Formula & System & Method & Remark & ¹¹⁵In NMR quadrupolar coupling parameter C_Q [MHz] \\
\hline
amorphous InGaZnO4 & In atom (bonded to 5 O; to 6 O without the defect; 2.35 Å from the defect) at an O vacancy holding one H (charge +1; as H on metal; the missing O was bonded to 1 In, 2 Ga and 1 Zn; nearest metals Ga at 1.9 Å, Zn at 2.1 Å, In at 2.3 Å, Ga at 2.5 Å and Ga at 2.9 Å) & LAK on r2SCAN geometries & such values missed their lab check, which had only other elements; a learned potential made the glass & 325 \\